Calculated properties

Au$_{2}$HgP$_{2}$ [Cmcm, No. 63] by DFT-r2SCAN → volume 21.0 Å³/atom
Cs$_{4}$ZnGe$_{3}$Cl$_{12}$ [R3m, No. 160] by r2SCAN+rVV10 → formation energy -1.65 eV/atom